According to r2SCAN meta-GGA, the (110) surface of HfZnGaAl (Pmmm) has a surface formation energy of 1.68 J m-2.
At the r2SCAN meta-GGA level, a (11$\bar{1}$)-oriented surface of NaCa$_3$Mn$_6$O$_{16}$ (Cm, no. 8) shows a surface formation energy of 0.94 J m-2.
At the r2SCAN+rVV10 level, a (0001)-oriented surface of Sr$_2$MgCl$_6$ (P$\bar{3}$, no. 147) shows a surface formation energy of 0.28 J m-2.
At the r2SCAN+rVV10 level, a (10$\bar{1}$7)-oriented surface of SiNF (R3m, no. 160) (remark: may be polar) shows a surface formation energy of 1.97 J m-2.
According to r2SCAN meta-GGA, a (21$\bar{3}$0)-oriented surface of 4H-zinc(II) sulfide has a surface formation energy of 0.56 J m-2.
At the GGA-PBEsol level, a (001)-oriented surface of CaYAlSi (Amm2, no. 38) shows a surface formation energy of 0.73 J m-2.
According to r2SCAN meta-GGA, a (103)-oriented surface of Mg$_2$PdF$_6$ (P4$_2$/mnm, no. 136) has a surface formation energy of 0.82 J m-2.
According to r2SCAN+rVV10, a (210)-oriented surface of NbIn$_{32}$Sn$_{16}$Te$_{15}$ (P$\bar{4}$, no. 81) (remark: perhaps lowered by a distortion) has a surface formation energy of 0.49 J m-2.